Computed values

Hf2Ir3Zn2 (C2/m, monoclinic) | r2SCAN | atomic volume: 16.3 Å3/atom
LiTi2O4 (P2/m, monoclinic) | r²SCAN+U | Im ε_inter at ħω = 3 eV: 0.15 | Im ε_inter at ħω = 5 eV: 3.5
Cs4TlPb3F12 (Im-3m, cubic) | r2SCAN | PDOS(EF) of thallium 6s orbitals per eV per atom of Tl: 1.49 | PDOS(EF) of thallium 6p orbitals per eV per atom of Tl: 0.010 | PDOS(EF) of lead 6s orbitals per eV per atom of Pb: 0.082 | PDOS(EF) of lead 6p orbitals per eV per atom of Pb: 0.062 | PDOS(EF) of fluorine 2p orbitals per eV per atom of F: 0.10
U3TiSb5 (P63/mcm, hexagonal) | r²SCAN+rVV10 | atomic volume: 25.2 Å3/atom
K2NaAgF4 (P2/m, monoclinic) | r2SCAN | nearest-neighbour Na–F distance: 2.37 Å | nearest-neighbour Ag–F distance: 2.47 Å | nearest-neighbour K–F distance: 2.57 Å
ThFeAsN (P4/nmm, tetragonal) | r2SCAN | electron effective mass for density of states calculations: 0.90 m_0 | effective density of states in the conduction band at 300 K: 2.1e+19 per cm³ | CB1–CB2 separation within the CBM spin channel: 0.29 eV | mh: 0.67 m_0 | valence-band density-of-states effective mass: 1.5 m_0 | effective density of states in the valence band at 300 K: 4.6e+19 per cm³
Sr3Y3ScTe8 (R-3m, rhombohedral) | r²SCAN+rVV10 | atomic volume: 33.7 Å3/atom
La6Ir2PtN (P21/c) | r2SCAN | PDOS(EF) of lanthanum 5d orbitals per eV per atom of La: 0.91 | PDOS(EF) of lanthanum 4f orbitals per eV per atom of La: 0.083 | PDOS(EF) of iridium 5d orbitals per eV per atom of Ir: 0.24 | PDOS(EF) of platinum 5d orbitals per eV per atom of Pt: 0.11 | PDOS(EF) of nitrogen 2p orbitals per eV per atom of N: 0.12
YMgZnGa (F-43m, cubic) | r2SCAN | bulk modulus: 65 GPa
C14H14N2 (P-1, triclinic) | r²SCAN+rVV10 | nearest-neighbour H–N distance: 1.02 Å | nearest-neighbour C–H distance: 1.08 Å | nearest-neighbour C–N distance: 1.28 Å | distance between nearest carbon atoms: 1.39 Å
La2RhPd3Ge4 (P-4m2) | r2SCAN | real dielectric function ε1(633 nm): -3.6 | ε″(633 nm): 13
Bi3NbO7 (C2221) | r2SCAN | mean net atomic charge of Bi from Bader analysis: 1.98 e | mean net atomic charge of Nb from Bader analysis: 2.87 e | mean net atomic charge of O from Bader analysis: -1.26 e
Zr2Ta2Rh (I4/mmm) | r2SCAN | plasma frequency: 4.43 eV | square root of the mean-square Fermi velocity: 3.73 ×10⁵ m/s | product of resistivity and mean free path: 10.3 ×10⁻¹⁶ Ω m² | minimum plasma frequency: 2.90 eV | largest intraband plasma frequency: 5.03 eV | product of resistivity and electron mean free path along the most favourable axis: 8.21 ×10⁻¹⁶ Ω m²
NaLiGe4O9 (Pca21, orthorhombic) | r2SCAN | valence-band separation Ev1 − Ev2: 0.00 eV
C22H30CuN4O14S2 (P-1) | r²SCAN+rVV10 | E above hull: 190 meV per atom | cohesive energy of the solid: 4.70 eV atom⁻¹ | volumetric mass density: 1.76 g/cm3
CaMg2ZnF8 (Cmmm) | r2SCAN | absolute value of the nuclear quadrupole coupling constant of magnesium: 5.65 MHz | frequency of the uppermost Mg NQR line: 1.65 MHz | electric field gradient Vzz at Zn: 1.37 ×10²¹ V/m² | asymmetry parameter of the electric field gradient at Zn: 0.38 | absolute value of the nuclear quadrupole coupling constant of zinc: 4.05 MHz | frequency of the uppermost Zn NQR line: 1.18 MHz